optB88-vdW//rev-vdW-DF2 run on HCOOH* + F* → HCOO* + HF* on Rh(111) predosed to 9.9 F per nm², surface cell area 1.01 nm² (remark: the same calculation in rev-vdW-DF2 missed its lab check on clean surfaces' barriers; only an estimate, as no saddle converged) finished: Ea relative to separately adsorbed reactants = 0.57 eV
r²SCAN run on amorphous multicomponent oxide with In, Ga and Zn cations in a mole ratio of 3:1:1, Ga atom (bonded to 5 O; 3.05 Å from the defect) at interstitial H (charge -1; as a hydroxyl; nearest metals Zn at 2.3 Å, In at 2.5 Å, Zn at 2.5 Å, In at 2.7 Å and In at 3.0 Å) (remark: not checked against measurements; a learned potential made the glass; metals trap two of the electrons, and in HSE06 such forms are almost never as stable as charge +1; without the cell's charged background, about 0.2 eV higher per unit of positive charge; with the core hole its sign may differ) finished: ΔEB(Ga 1s, initial state) with respect to the pristine-film Ga average = -0.07 eV, initial-state gallium 1s core-electron binding energy minus that of the same atom without the defect = -0.10 eV
r²SCAN run on amorphous multicomponent oxide with In, Ga and Zn cations in a mole ratio of 3:2:1, Ga atom (bonded to 5 O; 3.65 Å from the defect) at an O vacancy holding one H (charge -1; as H on metal; the missing O was bonded to 2 In and 2 Ga; nearest metals Ga at 1.6 Å, In at 2.1 Å, Ga at 2.2 Å, In at 2.8 Å and Zn at 3.4 Å) (remark: not checked against measurements; a learned potential made the glass; it may ionize in a larger cell; metals trap two of the electrons, and in HSE06 such forms are almost never as stable as charge +1; without the cell's charged background, about 0.2 eV higher per unit of positive charge; with the core hole its sign may differ) finished: ΔEB(Ga 1s, initial state) with respect to the pristine-film Ga average = 0.27 eV, initial-state gallium 1s core-electron binding energy minus that of the same atom without the defect = 0.01 eV
ωB97M-V//ωB97X-D3(BJ) run on gas-phase ligand exchange between Ti(CH3)Cl3 and BCl3 to form TiCl4 and BCl2CH3 (remark: not checked against measurements) finished: ΔH‡ (298 K, singlet path, vs. separated reactants) = 76.2 kJ mol⁻¹
r²SCAN run on Ta2AlC (P63/mmc), Na at the Al position (Na_{Al}) finished: magnetic moment on the Na atom = 0 μ_B, relaxation volume ΔV_rel = 6.0 Å3, shortest sodium-tantalum distance = 2.91 Å, shortest sodium-aluminum distance = 3.05 Å
DD-RSH-CAM run on zinc-blende CdTe (F-43m), Pb on Cd's site finished: zero-phonon line (ZPL) for electron capture at q = +1 = 1.24 eV, lattice relaxation energy for electron capture by the +1 charge state = 0.26 eV, ⟨ħω⟩ (e⁻ capture, initial q = +1) = 15 meV, lower bound to the Huang-Rhys S factor for electron capture at a centre in charge state +1 = 16.7, classical energy barrier to non-radiative electron capture by the defect in charge state +1 = 0.95 eV, emission peak energy for radiative electron capture in charge state +1 = 0.99 eV
ωB97M-V//r2SCAN+rVV10 run on MeOH adsorbed on β-Si3N4(0001) with 6.0 Si-H and 6.0 NH per nm², molecularly adsorbed at 0.67 per nm² (remark: not checked against measurements) finished: adsorption energy, defined as E(adsorbate/surface) − E(surface) − E(free adsorbate) = -0.49 eV
DD-RSH-CAM run on indium antimonide (InSb), Co interstitial (Co_{i}) (remark: an unsure finite-size correction; a lower state may be missing; not converged with the cell's size; a charge may not be stable; this method missed its lab check on levels) finished: zero-phonon line for hole capture in charge state +1 = 0.27 eV, lattice relaxation energy for hole capture by the +1 charge state = 0.24 eV, average phonon energy for hole capture in charge state +1 = 14 meV, Huang–Rhys factor (lower bound) for hole capture in the +1 charge state = 17.5, classical barrier ΔEb for non-radiative hole capture in the +1 charge state = 0.00 eV